Within PBEsol ΔSCF on r2SCAN+rVV10 geometries, a surface Si atom (bonded to 4 O, and to C of the adsorbate; 1.6 Å below the adsorbate-free surface's top heavy atom) beside intact adsorbed CH2 on α-cristobalite SiO$_2$(101) with 4.9 Q³ silanols/nm² (coverage 0.61 per nm²) (remark: its lab check passed, but had no case like this; at best metastable, as a reacted form is lower) is found to have a Si 2p3/2 core-level binding energy (CLBE, from the surface's pre-adsorption vacuum level, aligned to one measured peak) of 107.39 eV and a ΔE$_B$(Si 2p3/2) relative to the substrate line of -1.01 eV.
Within RPBE ΔSCF on r2SCAN+rVV10 geometries, a surface Si atom (bonded to 3 Co and 2 Si, and to N of the adsorbate; level with the adsorbate-free surface's top heavy atom; one of 2 alike) beside intact adsorbed NO on bare CoSi2(111), ending in a Si-Co-Si trilayer (coverage 0.91 per nm²) (remark: its lab check passed, but had no case like this) is found to have a Si 2p3/2 binding energy (referenced to the Fermi level, calibrated to one measured line) of 99.54 eV and a ΔE$_B$(Si 2p3/2) relative to the substrate line of 0.04 eV.
Within r2SCAN ΔSCF on r2SCAN+rVV10 geometries, a Si atom (in SiH3; bonded to 3 H, and to O of the surface) of reacted SiH4 (split into SiH3 (on O) and H (on Ga)) on pristine surface of amorphous InGaZnO$_4$ (coverage 0.86 per nm²) (remark: its lab check passed, but had no case like this; one small patch, and a learned potential made the glass; other products may be lower) is found to have a Si 2p3/2 core-level binding energy (CLBE, from the surface's pre-adsorption vacuum level, aligned to one measured peak) of 106.32 eV.
A surface Si atom (bonded to 3 Si, and to Si of the adsorbate; 0.3 Å below the adsorbate-free surface's top heavy atom) beside reacted SiH3(NEt2) (split into SiH3 (on Si) and C4H10N (on Si)) on bare (100)-oriented silicon surface with asymmetric dimers in a primitive (2×2) pattern (coverage 0.85 per nm²) was studied in HSE06 ΔSCF on r2SCAN+rVV10 geometries (remark: its lab check passed, but had no case like this; other products may be lower), where its Si 2p3/2 core-level binding energy (CLBE, from the surface's pre-adsorption vacuum level, aligned to one measured peak) equals 104.12 eV and its ΔE$_B$(Si 2p3/2) relative to the substrate line equals -0.18 eV.
A Si atom (bonded to 4 O, and to Ni of the surface) of intact adsorbed Si(OEt)4 on pristine NiAl(110) (coverage 1.08 per nm²) was studied in RPBE ΔSCF on r2SCAN+rVV10 geometries (remark: its lab check passed, but had no case like this; partly dissociated, with a bond stretched by over 18%), where its Si 2p3/2 binding energy (referenced to the Fermi level, calibrated to one measured line) equals 101.65 eV.
A surface Si atom (bonded to 2 Si and 3 Ti, and to Pt of the adsorbate; 0.2 Å above the adsorbate-free surface's top heavy atom; one of 2 alike) beside intact adsorbed Pt(MeCp)Me3 on bare (001) surface of C54-TiSi$_2$ (coverage 0.64 per nm²) was studied in PBEsol ΔSCF on r2SCAN+rVV10 geometries (remark: its lab check passed, but had no case like this; the thin slab distorts; the surface is metastable, as it has a lower form; partly dissociated, with a bond stretched by over 18%; at best metastable, as a reacted form is lower), where its Si 2p3/2 binding energy (referenced to the Fermi level, calibrated to one measured line) equals 99.41 eV and its ΔE$_B$(Si 2p3/2) relative to the substrate line equals 0.25 eV.
Within RPBE ΔSCF on r2SCAN+rVV10 geometries, a surface Si atom (bonded to 4 Ni and Si, and to C of the adsorbate; 0.2 Å above the adsorbate-free surface's top heavy atom) beside reacted AlMeCl2 (split into AlCl2 (on Ni and Si) and CH3 (on Si)) on bare NiSi(010), in the setting Pnma, whose b is the shortest axis (coverage 0.89 per nm²) (remark: its lab check passed, but had no case like this; the thin slab distorts; the surface is metastable, as it has a lower form; other products may be lower) is found to have a Si 2p3/2 binding energy (referenced to the Fermi level, calibrated to one measured line) of 99.25 eV and a ΔE$_B$(Si 2p3/2) relative to the substrate line of -0.43 eV.
Within PBEsol ΔSCF on r2SCAN+rVV10 geometries, a Si atom (in C3H9Si; bonded to 3 C, and to O of the surface) of reacted SiMe3Cl (split into C3H9Si (on O) and Cl (on Ir)) on Ir(111)-(2×2)-O (θ = 1/4, fcc sites) (coverage 0.98 per nm²) (remark: its lab check passed, but had no case like this; other products may be lower) is found to have a Si 2p3/2 binding energy (referenced to the Fermi level, calibrated to one measured line) of 100.14 eV.
Within PBEsol ΔSCF on r2SCAN+rVV10 geometries, a Si atom (in ClH2Si; bonded to 2 H and Cl, and to Ti of the surface) of reacted SiH2Cl2 (split into ClH2Si (on Ti) and Cl (on Ti)) on pristine TiN(100) (coverage 0.86 per nm²) (remark: its lab check passed, but had no case like this; other products may be lower) is found to have a Si 2p3/2 binding energy (referenced to the Fermi level, calibrated to one measured line) of 100.16 eV.
Within HSE06 ΔSCF on r2SCAN+rVV10 geometries, a Si atom (bonded to 3 C and Cl) of intact adsorbed SiMe3Cl on fluorinated monoclinic HfO$_2$($\bar{1}$11) surface (18.3 F/nm²) (coverage 0.76 per nm²) (remark: its lab check passed, but had no case like this; the surface is metastable, as it has a lower form; a bond of the surface opens) is found to have a Si 2p3/2 core-level binding energy (CLBE, from the surface's pre-adsorption vacuum level, aligned to one measured peak) of 108.19 eV.
A Si atom (in Cl2Si; bonded to 2 Cl, and to O and Al of the surface) of reacted SiCl2 (turned into Cl2HOSi (with OH from the slab, on Al)) on a-Al$_2$O$_3$ with OH coverage of 7.2 nm⁻² (coverage 0.90 per nm²) was studied in r2SCAN ΔSCF on r2SCAN+rVV10 geometries (remark: its lab check passed, but had no case like this; one small patch, and a learned potential made the glass; the surface is metastable, as it has a lower form; other products may be lower), where its Si 2p3/2 core-level binding energy (CLBE, from the surface's pre-adsorption vacuum level, aligned to one measured peak) equals 106.65 eV.
A Si atom (bonded to 2 F, and to N of the surface) of intact adsorbed SiF2 on β-Si3N4(0001) with 6.0 NH2 and 6.0 NH per nm² (coverage 0.67 per nm²) was studied in r2SCAN ΔSCF on r2SCAN+rVV10 geometries (remark: its lab check passed, but had no case like this; at best metastable, as a reacted form is lower), where its Si 2p3/2 core-level binding energy (CLBE, from the surface's pre-adsorption vacuum level, aligned to one measured peak) equals 105.38 eV, its ΔE$_B$(Si 2p3/2) relative to the substrate line equals 0.71 eV, its Si 2p3/2 XPS shift due to initial-state effects, measured from the substrate's own peak equals -0.15 eV and its final-state (screening) contribution to the Si 2p3/2 binding energy shift from the substrate line equals 0.86 eV.